DFT results

1. TaPbPCl (P3m1), sheet, 3 layers: rSCAN (remark: doubtful) electron work function 3.9 eV